{"formula": "Co2Rb5S5", "sg": "P21/m", "xc": "r²SCAN", "mass density [g cm⁻³]": 3.05, "energy relative to the most stable decomposition products [meV atom⁻¹]": 87, "atomisation energy per atom [eV/atom]": 3.29}
{"formula": "CoNiTlSe2", "sg": "I-4m2", "xc": "r²SCAN", "mass density [g cm⁻³]": 7.77, "energy relative to the most stable decomposition products [meV atom⁻¹]": 53, "atomisation energy per atom [eV/atom]": 3.59, "density of states at the Fermi level [per eV per atom]": 0.44}
{"formula": "Zr5Ag2Se11", "sg": "C2/m", "xc": "r2SCAN+rVV10", "mass density [g cm⁻³]": 5.77, "energy relative to the most stable decomposition products [meV atom⁻¹]": 39, "atomisation energy per atom [eV/atom]": 4.96}
{"formula": "AgBaAs", "sg": "P63/mmc", "xc": "r²SCAN", "mass density [g cm⁻³]": 6.36, "energy relative to the most stable decomposition products [meV atom⁻¹]": -79, "atomisation energy per atom [eV/atom]": 3.54}
{"formula": "monoclinic GeP", "sg": "C2/m", "experimental value": "GeP (tetragonal high-pressure phase (distorted NaCl), quenched, I4mm): density = 4.9 g/cm³ (X-ray density)", "xc": "r2SCAN+rVV10", "mass density [g cm⁻³]": 4.02, "energy relative to the most stable decomposition products [meV atom⁻¹]": -13, "atomisation energy per atom [eV/atom]": 3.82}
{"formula": "W2Cs3Cl9", "sg": "R3m", "xc": "r2SCAN+U+rVV10", "mass density [g cm⁻³]": 4.46, "energy relative to the most stable decomposition products [meV atom⁻¹]": -15}
{"formula": "RhLi7", "sg": "P21/m", "xc": "r²SCAN", "mass density [g cm⁻³]": 1.90, "energy relative to the most stable decomposition products [meV atom⁻¹]": 30, "atomisation energy per atom [eV/atom]": 2.08, "density of states at the Fermi level [per eV per atom]": 0.34}
{"formula": "AsCl4Br", "sg": "P1", "xc": "r2SCAN+D4", "mass density [g cm⁻³]": 2.57, "energy relative to the most stable decomposition products [meV atom⁻¹]": 34}
{"formula": "AlBe4Cr", "sg": "P63mc", "xc": "GGA-PBEsol", "mass density [g cm⁻³]": 3.39, "density of states at the Fermi level [per eV per atom]": 0.37}
{"formula": "BiRhPo", "sg": "P213", "xc": "r2SCAN+rVV10", "mass density [g cm⁻³]": 11.72, "energy relative to the most stable decomposition products [meV atom⁻¹]": -27, "atomisation energy per atom [eV/atom]": 3.88, "density of states at the Fermi level [per eV per atom]": 0.08}
{"formula": "AlPO4", "sg": "P-42m", "experimental value": "AlPO4 (berlinite, P3121): density = 2.62 g/cm³ (calculated from X-ray cell)", "xc": "r²SCAN", "mass density [g cm⁻³]": 2.85, "energy relative to the most stable decomposition products [meV atom⁻¹]": 204, "atomisation energy per atom [eV/atom]": 5.71}
{"formula": "PdCoP", "sg": "P4/nmm", "xc": "GGA-PBE", "mass density [g cm⁻³]": 8.57, "energy relative to the most stable decomposition products [meV atom⁻¹]": -65, "atomisation energy per atom [eV/atom]": 4.68, "density of states at the Fermi level [per eV per atom]": 0.24}